(10-10) Sc$_{17}$Cu$_{18}$SbO$_{36}$ surface in P-3m1, no. 164 | r²SCAN | surface formation energy: 0.8 J/m2